| Compound | Space group | Theory | Mean atomic volume [Å³/atom] |
|---|---|---|---|
| Pt2PdGa | P4/mmm | r²SCAN | 14.8 |